{"compound": "zinc oxide", "system": "applied [11-20]–[1-100] shear of +0.75%", "method": "LDA (VWN)", "computed smallest direct gap [eV]": 0.717, "lab value": "unstrained ZnO (wurtzite, P63mc): band gap = 3.35 eV (300 K, direct)"}
{"compound": "hexagonal B6Cr2Sc", "space_group": "P6/mmm", "method": "HSE06", "elastic constant C13 [GPa]": 59.25, "elastic constant C33 [GPa]": 377.7, "elastic constant C44 [GPa]": 193.5, "largest spin moment on one atom [μB]": 2.552, "Poisson's ratio (Hill average)": 0.114, "longitudinal speed of sound in a polycrystal [km/s]": 10.46}
{"compound": "Pd4NiCuSn2", "space_group": "Pmmm", "system": "+3% shear strain between [010] and [001]", "method": "PBEsol", "computed band gap [eV]": 0.00}
{"compound": "CuAl5Se8", "space_group": "F-43m", "method": "HSE06", "computed band gap [eV]": 1.62}
{"compound": "rhombohedral FeNi", "space_group": "R-3m", "method": "HISS", "remark": "doubtful: it includes the strain energy of another functional's geometry", "energy relative to the P42/mmc structure [meV/atom]": 185.1}
{"compound": "Ni2Ag2In5Bi", "space_group": "P3m1", "method": "rSCAN", "remark": "doubtful: it includes the strain energy of another functional's geometry", "formation energy [eV per atom]": 0.00}
{"compound": "orthorhombic Fe2MnSi3", "space_group": "Cmmm", "method": "HSE06", "remark": "doubtful", "lowest optical phonon at the zone centre (negative if imaginary) [cm⁻¹]": 199.3}
{"compound": "tetragonal In2Pt5Sc", "space_group": "I4/mmm", "system": "(001)-plane biaxial strain: -1.5%", "method": "r2SCAN-L", "density of states within about 0.2 eV of the Fermi level [states/eV per atom]": 0.293}
{"compound": "trigonal Bi2CaO6", "space_group": "P-31m", "system": "(10-10)-plane biaxial strain: -1%", "method": "HSE06", "volume [Å³ per atom]": 14.6}
{"compound": "orthorhombic Co3Fe2Ni2Pd", "space_group": "Cmmm", "method": "PBEsol", "bulk modulus [GPa]": 223}
{"compound": "monoclinic BiCdPb3", "space_group": "P2_1/m", "method": "HSE06", "computed band gap [eV]": 0.00}
{"compound": "triclinic C2H8ClN5O", "space_group": "P-1", "system": "6 GPa", "method": "HSE06+BSE", "binding energy of the lowest direct exciton [eV]": 1.302, "energy of the lowest bright exciton [eV]": 4.382, "refractive index at 589 nm with excitons": 1.871}